First-principles data

Compound  System  Functional  Remark  Shortest O–Al bond [Å]  Longest O–Al bond length [Å]  Length of the O-Ti bond to the adsorbed species [Å]
bare α-Al2O3 (0001) substrate  surface O atom (bonded to 3 Al, and to Ti of the adsorbate; level with the adsorbate-free surface's top heavy atom; one of 3 alike) beside reacted TiI4 (split into I3Ti (on Al and O) and I (on Al)), coverage 0.73 × 10¹⁴ cm⁻²  r2SCAN+rVV10  other products may be lower  1.84  2.18  1.91